HSE06 gives Ti$_{2}$ULi$_{2}$Se$_{6}$ in C2/m, #12 a theoretical minimum direct band gap of 1.02 eV.
r2SCAN predicts that Nb3Zn in Pm-3n has an incompressibility of 167 GPa.
r²SCAN+U gives V$_{2}$ZnCaO$_{6}$ in P$\bar{1}$, #2 a hole effective mass at 10° from the a axis of 2.0 mₑ, a hole effective mass at 14° from the normal to the ab plane of 9.3 mₑ and an effective mass of holes at 3° to the ac-plane normal of 47 mₑ.
r2SCAN predicts that PtBa$_{2}$RbO$_{4}$ in I4/mmm, #139 has a m*$_{DOS}$ (electrons) of 4.7 mₑ, a N$_{c}$ at 300 K of 2.5e+20 per cm³, an energy difference from the first conduction band to the next with the same spin of 2.31 eV, a m$_{h}$* of 6.4 mₑ, a m$_{dh}$* of 10 mₑ and a 300 K effective density of valence-band states N$_{V}$ of 8e+20 per cm³.